cubic Bi4Si3O12 [I-43d] by r2SCAN meta-GGA → bulk modulus B_0 65 GPa